Compound, Case, Theory, Remark, Result
amorphous HfO2 surface with an OH density of 6.7 nm⁻², "reaction O-H* + InMe3 → O-InMe2* + CH4 (InMe3 = trimethylindium) at a full inhibitor layer of aniline (bound by aniline + OH* → C6H6N* + H2O; 4.2 per nm²), 1.19 nm² surface unit cell", r2SCAN+rVV10, one patch of a glass that a learned potential made, reacting H···C separation at the transition state 1.46 Å; reacting In···O separation at the transition state 3.30 Å; reacting O···H separation at the transition state 1.22 Å; reacting In···C separation at the transition state 2.39 Å
clean W(110) surface, "reaction HfCl4 → HfCl3* + Cl* at a full inhibitor layer of (3-aminopropyl)triethoxysilane (bound by APTES → SiC7H18NO2* + C2H5O*; 1.3 per nm²), 1.48 nm² surface unit cell", rev-vdW-DF2//r2SCAN+rVV10, "not checked against measurements; the inhibitors move aside, over an unknown barrier; the reference layer relaxed to a lower form", energy change of reaction from isolated reactants to adsorbed products -1.24 eV
clean Ru(10-10) surface, "reaction [C6H5N]H* + Hf(NMe2)4 → [C6H5N]Hf(NMe2)3* + HNMe2 (Hf(NMe2)4 = tetrakis(dimethylamido)hafnium) at a full inhibitor layer of aniline (bound by aniline → C6H6N* + ½ H2; 3.3 per nm²), 0.92 nm² surface unit cell", rev-vdW-DF2//r2SCAN+rVV10, not checked against measurements; crowded by its periodic images; its electronic state is in doubt; r2SCAN+rVV10's magnetism here may be an artefact, E_a from the adsorbed state 1.57 eV
amorphous SiO2 surface with an OH density of 4.1 nm⁻², "HfCl4 adsorbed on a full inhibitor layer of (tert-butyl)(dimethylamino)dimethylsilane (bound by SiMe2(tBu)(NMe2) + H* → SiC6H15* + C2H7N; 2.1 per nm²), 1.45 nm² surface unit cell", transition-state theory on ωB97M-V//r2SCAN+rVV10, not checked against measurements; one patch of a glass that a learned potential made; the slab has a lower form; with estimated vibrations, Arrhenius E_a for molecular desorption at 250 °C 0.97 eV; common logarithm of k_des in s⁻¹ for the molecularly adsorbed species leaving intact at 150 °C 6.2; common logarithm of k_des in s⁻¹ for the molecularly adsorbed species leaving intact at 250 °C 8.4; common logarithm of k_des in s⁻¹ for the molecularly adsorbed species leaving intact at 350 °C 9.9
clean Cu(111) surface, "reaction Ru(tmm)(CO)3 → Ru(CO)3* + tmm* (Ru(tmm)(CO)3 = tricarbonyl(trimethylenemethane)ruthenium) at a full inhibitor layer of butanoic acid (bound by nPrCOOH → C4H7O2* + ½ H2; 6.1 per nm²), 1.48 nm² supercell, gas pressure 10 Pa", transition-state theory on rev-vdW-DF2//r2SCAN+rVV10, "not checked against measurements; a surface atom is drawn up, over an unknown barrier; from a constrained structure, not a true saddle; its electronic state is in doubt; the final products' energy is unknown; the inhibitors move aside, over an unknown barrier; with estimated vibrations", "log10 of the net rate per site in s⁻¹ at 150 °C, ignoring competing reactions -39.4; log10 of the net rate per site in s⁻¹ at 250 °C, ignoring competing reactions -32.0; log10 of the net rate per site in s⁻¹ at 350 °C, ignoring competing reactions -26.9"
"TiN (100), bare", "reaction [C4H3S]* + Mo(CO)6 → [C4H3S]Mo(CO)5* + CO at a full inhibitor layer of thiophene (bound by thiophene → C4H3S* + ½ H2; 3.9 per nm²), 1.78 nm² surface unit cell", rev-vdW-DF2//r2SCAN+rVV10, not checked against measurements, energy of the transition state with respect to the separated reactants 0.86 eV
F-terminated amorphous Al2O3 (7.2 F nm⁻²), "reaction F* + HfCl4 → Cl* + HfFCl3 at a full inhibitor layer of aniline (bound by aniline → aniline*; 0.9 per nm²), 1.11 nm² supercell, gas pressure 10 Pa", transition-state theory on r2SCAN+rVV10, not checked against measurements; one patch of a glass that a learned potential made; the slab has a lower form; with estimated vibrations, Arrhenius E_a of the reaction from the adsorbed state at 250 °C 0.27 eV; log10 of the first-order pre-exponential factor for reaction of the adsorbed species in s⁻¹ at 250 °C 13.1; log10 of the forward rate constant from the adsorbed state (s⁻¹) at 250 °C 10.5; log10 of the reactive sticking probability at 250 °C -0.1
amorphous MoO3 with 4.1 OH per nm² (a model of molybdenum's native oxide), "reaction O-H* + MoO2Cl2 → O-MoO2Cl* + HCl at a full inhibitor layer of pyridine (bound by pyridine → C5H4N* + H*; 2.0 per nm²), 1.46 nm² cell, gas at 10 Pa", transition-state theory on optB88-vdW//r2SCAN+rVV10, "not checked against measurements; a structure isn't fully relaxed; from a constrained structure, not a true saddle; its electronic state is in doubt; one patch of a glass that a learned potential made; with estimated vibrations", Arrhenius E_a of the reaction from the adsorbed state at 400 °C 0.74 eV; log10 of the forward rate constant from the adsorbed state (s⁻¹) at 400 °C 7.2
clean Mo(110) surface, "MoO2Cl2 adsorbed on a full inhibitor layer of benzenethiol (bound by PhSH → C6H5S* + ½ H2; 2.0 per nm²), less one molecule per cell,, 1.54 nm² surface unit cell", transition-state theory on rev-vdW-DF2//r2SCAN+rVV10, not checked against measurements; with estimated vibrations, Arrhenius E_a for molecular desorption at 400 °C 4.20 eV; common logarithm of k_des in s⁻¹ for the molecularly adsorbed species leaving intact at 250 °C -22.4; common logarithm of k_des in s⁻¹ for the molecularly adsorbed species leaving intact at 400 °C -13.3; common logarithm of k_des in s⁻¹ for the molecularly adsorbed species leaving intact at 550 °C -7.6
"amorphous Si2N2O surface model with NH2, OH and NH groups at respective areal densities of 1.7, 3.4 and 3.4 nm⁻²", "reaction N-H* + Ru(EtCp)2 → N-Ru(EtCp)* + EtCpH (Ru(EtCp)2 = bis(ethylcyclopentadienyl)ruthenium) at a full inhibitor layer of (dimethylamino)trimethylsilane (bound by SiMe3(NMe2) + H* → SiC3H9* + C2H7N; 2.5 per nm²), 1.18 nm² surface unit cell", r2SCAN+rVV10, not checked against measurements; its edge-sharing tetrahedra may be unusually reactive; one patch of a glass that a learned potential made; the slab has a lower form, energy change of reaction from isolated reactants to adsorbed products 2.34 eV; reaction energy from the separated reactants to the separated products 2.87 eV
"hydroxylated ZrO2(-111) in the monoclinic phase, with 4.5 bridging OH/nm²", "reaction Zr(NMe2)4 → Zr(NMe2)4* (between the inhibitors; Zr(NMe2)4 = tetrakis(dimethylamido)zirconium) at a full inhibitor layer of butanethiol (bound by BuSH + OH* → C4H9S* + H2O; 3.0 per nm²), less one molecule per cell,, 1.33 nm² surface unit cell", rev-vdW-DF2//r2SCAN+rVV10, not checked against measurements, energy change of reaction from isolated reactants to adsorbed products -1.44 eV